{"compound": "tetragonal Fe2PtNi", "space_group": "P4/mmm", "method": "EAM (force field)", "bulk modulus B [GPa]": 173}
{"compound": "tetragonal LaSiGe", "space_group": "I-4m2", "system": "1 + 1 superlattice", "method": "PBE+D3", "mean density of states in a window of roughly ±0.4 eV centred on EF [states/eV per atom]": 0.459}
{"compound": "monoclinic VSnS4", "space_group": "P2/m", "method": "PBE+D3(BJ)", "V/N [Å³/atom]": 19.5}
{"compound": "PtClBr", "system": "nanosheet, two layers, turned 180°, Br over Br", "method": "DFT-LDA", "mean density of states in a window of roughly ±0.2 eV centred on EF [states/eV per atom]": 1.813}
{"compound": "cubic perovskite BaTiO3", "method": "DFT (PBE)", "remark": "doubtful", "directionally averaged hole effective mass (harmonic mean) [m_0]": 1.295}
{"compound": "rutile HfO2", "space_group": "P4_2/mnm", "method": "DFT (PBEsol)", "one-third of the trace of the high-frequency dielectric tensor": 4.724, "n_avg (long-wavelength limit, mean over directions)": 2.173, "birefringence (ne − no)": 0.134, "experiment": "HfO2 (phase not stated): electronic permittivity = 4 (from refractive index squared), refractive index = 1.95 (infrared)"}
{"compound": "monoclinic Al2AsPS4Se4", "space_group": "P2", "system": "1 + 1 superlattice", "method": "DFT-LDA", "remark": "doubtful: it includes the strain energy of another functional's geometry", "heat of formation [eV per atom]": -0.45}
{"compound": "monoclinic SnPbCSi", "space_group": "Pm", "system": "2 + 2 superlattice", "method": "r2SCAN meta-GGA", "density ρ [g/cm3]": 6.697, "⟨dNN⟩ [Å]": 2.369, "lattice parameter along the a axis [Å]": 5.724, "b [Å]": 3.972, "unit-cell parameter c [Å]": 7.983, "β (conventional cell) [deg]": 90.02}
{"compound": "trigonal NiCu", "space_group": "P-3m1", "method": "EAM (force field)", "V/N [Å³/atom]": 11.5}
{"compound": "Sb2Se2Te", "system": "nanosheet, two layers, turned 180°, Se over Se", "method": "DFT-LDA", "remark": "doubtful", "electron affinity (EA) [eV]": 4.46}
{"compound": "C", "system": "nanosheet", "method": "DFT-LDA", "remark": "doubtful", "work function φ [eV]": 4.48}
{"compound": "SnS2", "system": "nanosheet, two layers, parallel, S over Sn", "method": "PBE+D3(BJ)", "electron affinity (EA) [eV]": 5.38}